compound	space group	functional	inverse range of the screening [Å⁻¹]
YSbSe3	P2_1/m	a fit to the RPA's screening (on r2SCAN's bands)	1.20